Computed values

We ran transition-state theory on HSE06-D3(BJ)//r²SCAN+rVV10 on tricarbonyl(trimethylenemethane)ruthenium adsorbed on a full inhibitor layer of hexafluoroacetylacetone (enol) (bound by Hhfac + NH2* → C5HO2F6* + NH3; 1.7 per nm²), less one molecule per cell, on a-Si3N4 slab terminated by NH2 (4.3 nm⁻²) and NH (4.3 nm⁻²) (A = 1.16 nm² per cell) (remark: not checked against measurements; one patch of a glass that a learned potential made; the slab has a lower form; with estimated vibrations) and found that its Arrhenius activation energy of molecular desorption (250 °C) is 0.71 eV, its log10 of the rate constant of molecular desorption in s⁻¹ (150 °C) is 9.1, its log10 of the rate constant of molecular desorption in s⁻¹ (250 °C) is 10.8 and its log10 of the rate constant of molecular desorption in s⁻¹ (350 °C) is 11.8.

When C on the O site neighboring C on the O site in m-hafnium dioxide (charge state +2, at the O site coordinated by 3 Hf at 2.04–2.14 Å) is calculated with DFT-r2SCAN (remark: such values missed their lab check), the initial-state O 1s binding-energy shift from the perfect crystal (one atom 3.1 Å from the defect's centre, the higher in value of 2 sorts there) is 0.63 eV, the initial-state O 1s binding-energy shift from the perfect crystal (one atom 3.2 Å from the defect's centre, the lower in value of 2 sorts there) is 0.35 eV, the initial-state O 1s binding-energy shift from the perfect crystal (one atom 3.2 Å from the defect's centre, the higher in value of 2 sorts there) is 0.88 eV, the initial-state O 1s binding-energy shift from the perfect crystal (one atom 3.8 Å from the defect's centre) is 0.81 eV and the initial-state O 1s binding-energy shift from the perfect crystal (one atom 4.0 Å from the defect's centre) is 0.66 eV.

We ran transition-state theory on HSE06-D3(BJ)//r²SCAN+rVV10 on the reaction [C4H9O3P]H* + HfCl4 → [C4H9O3P]HfCl3* + HCl at a full inhibitor layer of butylphosphonic acid (bound by BuPO3H2 + OH* → PC4H10O3* + H2O; 3.4 per nm²), less one molecule per cell, on amorphous MoO3 with 4.1 OH per nm² (a model of molybdenum's native oxide) (1.46 nm² cell, gas at 10 Pa) (remark: not checked against measurements; a structure isn't fully relaxed; from a constrained structure, not a true saddle; one patch of a glass that a learned potential made; the reference layer relaxed to a lower form; with estimated vibrations) and found that its log10 of the net rate per site in s⁻¹, ignoring competing reactions (150 °C) is 4.2, its log10 of the net rate per site in s⁻¹, ignoring competing reactions (250 °C) is 4.1 and its log10 of the net rate per site in s⁻¹, ignoring competing reactions (350 °C) is 4.1.

When the reaction MoO2Cl2 → MoO2Cl* + Cl* on Co native oxide surface model: wurtzite CoO(0001), 5.7 OH/nm², all bridging (at a gas pressure of 10 Pa, in a 1.40 nm² simulation cell) is calculated with transition-state theory on HSE06-D3(BJ)//r²SCAN+rVV10 (remark: r2SCAN+rVV10 missed its lab check on sticking probabilities; includes a rearrangement of the surface; other bonds change too), the Arrhenius activation energy of the reaction from the adsorbed state (250 °C) is 0.52 eV, the log10 of the rate constant of the reaction from the adsorbed state in s⁻¹ (250 °C) is 7.9 and the log10 of the forward rate per site in s⁻¹, ignoring the reverse reaction (250 °C) is 4.2.

When a neutral W vacancy in trigonal tungsten hemicarbide (W2C) (P-31m) (with pure tungsten as the reservoir for the removed atom) is calculated with PBEsol on rescaled r²SCAN geometries (remark: not checked against measurements), the defect formation energy is 1.87 eV.

When interstitial N in alpha-germanium(II) telluride (using elemental reference phases for the atomic chemical potentials) is calculated with r²SCAN+rVV10 with HSE06 band edges (remark: a lower state may be missing; not checked against measurements), the formation energy with Fermi level in mid gap is 1.61 eV and the most stable charge with Fermi level in mid gap is -1 e.

We ran r²SCAN+rVV10 on a Cl atom (bonded to Si, and to Ru of the surface; Cl-Si 2.39 Å, Cl-surface Ru 2.41 Å; one of 2 alike) of intact adsorbed Si2Cl6 on Ru(0001), with a quarter layer of O in hcp hollows (2×2) (coverage 0.99 per nm²) (remark: at best metastable, as a reacted form is lower) and found that its height above the adsorbate-free surface's top heavy atom is 1.2 Å.

When the [11-2]-oriented open step edge on the (111) face of cubic copper (Cu) (Fm-3m) (non-reconstructed (132) vicinal slab, 1 ML step height, 5.0 Å terrace width) is calculated with r²SCAN+rVV10 on rescaled PBEsol geometries (remark: such dipoles came out smaller than the few measured ones), the step dipole moment per period (positive if it lowers the work function) is 0.268 D.

We ran ωB97X-D3(BJ) on gaseous ZrCp(OH)3 (name: (cyclopentadienyl)trihydroxozirconium) and found that its largest O-Zr-O angle is 106 degrees.

When pivalic acid adsorbed on methylated a-SiO2 slab modeling SiOCH, bearing 2.8 Si-CH3 groups and 1.4 OH groups per nm² (A = 1.45 nm² per cell) is calculated with r²SCAN+rVV10 (remark: one patch of a glass that a learned potential made; the slab may have a lower form), the shortest distance from the molecule's O to the surface's H is 1.71 Å, the shortest distance from the molecule's H to the surface's O is 2.11 Å and the net Bader charge of the adsorbed molecule is 0.02 e.

We ran scalar-relativistic PBE0 on the Ta + Ir system (two neutral atoms in free space) (zero of energy at infinitely separated atoms, lowest electronic state obtained) (remark: not checked against measurements; lacks spin-orbit coupling, which matters here) and found that its interaction energy (1.8 Å apart) is -2.308 eV and its interaction energy (2 Å apart) is -5.034 eV.

We ran r²SCAN+rVV10 on pyrrole adsorbed on bare RuO2(110) (molecularly adsorbed at 0.85 per nm²) (remark: the slab's magnetism is unchecked; the slab's magnetism is probably much exaggerated) and found that its net Bader charge on the adsorbate is 1.23 e, its work function change on adsorption is -1.35 eV and its magnitude of the adsorbate's Hirshfeld spin moment is 0.00 μB.

When a Si vacancy with added 2 H near the interface of SiO2 on 4H-SiC(11-20) (2.3 Å into the 4H-SiC from interface 1) is calculated with HISS (remark: one site in one model; the same calculation in HSE06 missed its lab check), the transition level above valence band of 4H-SiC (-1/-2) is 2.80 eV.

When the Br + Lu system (two neutral atoms in free space) (zero of energy at infinitely separated atoms, lowest electronic state obtained) is calculated with scalar-relativistic PBE0 (remark: not checked against measurements), the interaction energy (0.35 Å apart) is 8539.5 eV, the interaction energy (0.4 Å apart) is 5796.1 eV, the interaction energy (0.45 Å apart) is 4074.7 eV, the interaction energy (0.5 Å apart) is 2934.2 eV, the interaction energy (0.6 Å apart) is 1550.7 eV and the interaction energy (0.7 Å apart) is 858.3 eV.

We ran r²SCAN+rVV10 on ZrO2 in space group Pca2₁ (No. 29) ((001) film under 0% biaxial strain, lowest of the unconstrained polarization-reversal paths found, 32 f.u. reversed) (remark: not checked against measurements) and found that its switching barrier is 33.6 meV per formula unit.

We ran DFT-r2SCAN on MgPd5P (P4/mmm) (remark: not checked against measurements) and found that its share of the projected density of states at the Fermi level (P p orbitals) is 17 %.

When hydrogen interstitial (H_i) in amorphous InGaZnO4 is calculated with DFT-r2SCAN (remark: a learned potential made the glass; not checked against measurements; leaves out levels buried in the valence band; some of its traps are shallow in r2SCAN, and may ionise in a larger cell), the standard deviation over sites of the filled Kohn-Sham defect level (charge -1, as a hydroxyl beside two trapped electrons) is 0.37 eV.

When the gas-phase dissociative ionization e⁻ + Ru(cod)(CO)2 → Ru(cod)(CO)⁺ + CO + 2 e⁻ (cod: 1,5-cyclooctadiene) is calculated with ωB97M-V//ωB97X-D3(BJ) (remark: not checked against measurements; far from the other functionals), the thermochemical threshold energy at 0 K is 7.78 eV.

When a free-standing (010) film of 6 cation layers cut from monoclinic (P21/c) Hf0.5Zr0.5O2 (Hf and Zr in alternate planes, at +1.5% biaxial strain, bare) is calculated with r²SCAN+rVV10 (remark: not checked against measurements), the polar displacement of the cations relative to the anions in the film's middle (in-plane magnitude) is 0.078 Å and the polar displacement of the cations relative to the anions in the film's middle (out-of-plane magnitude) is 0.006 Å.

When randomly placed interstitial O atoms in Pd2Si (P-62m) (5.8 per 100 lattice sites) is calculated with r²SCAN on PBEsol geometries (remark: many defects may have changed form on relaxing; a cell changed shape, which a film might not allow), the density of states at the Fermi level is 0.26 states/(eV atom).

We ran rev-vdW-DF2 on the band of the rock of CH3 bonded to C (mixed with the C-C stretch of CH3 bonded to C; the lower in wavenumber of 2 such; one mode per cell) at the reacting site after the step EtSH → SEt* + H* (EtSH dissociates at a bond to H) on bare molybdenum (110) substrate (in-plane cell area of 1.1 nm²) (remark: such values missed their lab check in r2SCAN+rVV10; the product may have lower forms) and found that its harmonic wavenumber is 942 cm-1.

We ran ωB97M-V/SMD//B3LYP-D4 on the cleavage of the Si–O bond by aqueous NH2O⁻ in the SiF3-OSi(OH)3 cluster model of SiO2 (1 M etchant, 3 more waters treated explicitly, associative channel) (remark: this method missed its lab check; in ωB97M-V/SMD it lies below a neighboring minimum, so is no barrier from that side) and found that its Gibbs energy of the second transition state relative to the separated reactants (Si-O forms, 25 °C) is -67.1 kJ/mol and its Gibbs energy of the third transition state relative to the separated reactants (H transfer, 25 °C) is -68.1 kJ/mol.

We ran scalar-relativistic LDA on an isolated pair of neutral Os and Pb atoms (lowest electronic state found, head-on collision, by centre-of-mass energy) (remark: not checked against measurements; lacks spin-orbit coupling, which matters here) and found that its distance of closest approach (at 1 eV) is 1.945 Å, its distance of closest approach (at 3 eV) is 1.889 Å, its distance of closest approach (at 10 eV) is 1.753 Å, its distance of closest approach (at 30 eV) is 1.552 Å and its distance of closest approach (at 100 eV) is 1.286 Å.

We ran r²SCAN+rVV10 on the reaction Y* + HfCl4(g) → [1 Hf in Y's place, with 1 Cl adsorbed]* + YCl3(g) at a top Y atom (originally bonded to 5 O) on bare bixbyite Y2O3(111) (1.94 nm² cell) (remark: not checked against measurements) and found that its reaction energy of the conversion is -2.01 eV.

When a substitutional Ag impurity in diamond cubic elemental silicon (charge -2, spin 1/2, about C1 symmetry, nucleus: Si with 4 Si at 2.35 to 2.36 Å, 3.84 Å from the atom with the most spin) is calculated with DFT-HSE06, the net spin on the atom (in its Voronoi cell) is 0.023 electrons, the net s spin on the atom (in its PAW sphere) is 0.002 electrons, the net p spin on the atom (in its PAW sphere) is 0.008 electrons and the net d spin on the atom (in its PAW sphere) is 0.001 electrons.

When adsorbed Hf(HCl)(NH) on Hf/N-terminated HfN(100) is calculated with rev-vdW-DF2 (remark: this method missed its lab check; the program warned about an electronic state; some starts fell apart, so it may be short-lived), the formation energy (against Hf(s), HCl(g), NH3(g) and H2(g)) is -0.04 eV.

When the reaction Ir(MeCp)(cod)* + O* → Ir(cyclo[C(CH2)CHCHCHCH])(cod)* + OH* on Ir(111) (cod: 1,5-cyclooctadiene) is calculated with optB88-vdW//rev-vdW-DF2 (remark: the same calculation in rev-vdW-DF2 missed its lab check), the activation barrier from the separately adsorbed reactants is 1.22 eV.

When orthorhombic RuAl2 (Fddd) is calculated with RPBE//rev-vdW-DF2, the harmonic enthalpy of formation at 298 K is -0.682 eV/atom.

We ran r²SCAN + harmonic transition-state theory on Si dangling bond back-bonded to two N and one O near the Si2N2O/Si(001) interface (3.5 Å into the amorphous Si2N2O from interface 1, total charge +1, reaction: among the atoms of Si-H + H on an anion, a step that breaks O-H and forms H-H) (remark: one path at one site in one model; a more direct path may be much lower; the H2 is bound to the site; a doubtful saddle; no saddle lies above both ends; only H's modes are counted; no tunnelling; not checked against measurements) and found that its kinetic isotope effect on the forward rate, hydrogen over deuterium (at 125 °C) is 1.7 and its kinetic isotope effect on the forward rate, hydrogen over deuterium (at 400 °C) is 1.2.

We ran r²SCAN+rVV10 on the reaction SiH3CH3(g) → SiH2CH3* + H* (dissociative adsorption; SiH2CH3 goes to the Ga atom and H to the Ge atom) at the two atoms of one dimer (bare Ge and bare Ga) on unpassivated, adsorbate-free Ge(001) surface, 2×1 (A = 2.56 nm² per surface cell) (remark: this method missed its lab check on barriers; one fragment hasn't reached its own site) and found that its activation barrier (from the adsorbed state) is 0.73 eV, its transition-state energy (relative to the separated reactants) is 0.25 eV and its overall barrier (largest rise from any state to a later one) is 0.73 eV.

When the production of SH⁻ plus B(SH)2 by dissociative attachment of a free electron to vapor-phase B(SH)3 is calculated with ωB97M-V//ωB97X-D3(BJ) (remark: not checked against measurements), the thermochemical threshold energy at 0 K is 2.08 eV.

We ran optB88-vdW//r²SCAN+rVV10 on the reaction Ru(tmm)(CO)3 → C7H5O3Ru* + H* (by C-H scission; Ru(tmm)(CO)3 = tricarbonyl(trimethylenemethane)ruthenium) at a full inhibitor layer of acetic acid (bound by AcOH → C2H3O2* + ½ H2; 7.4 per nm²), less one molecule per cell, on W(110) (clean surface) (A = 1.48 nm² per cell) (remark: not checked against measurements) and found that its reaction energy (from the separated reactants to the adsorbed products) is 2.69 eV.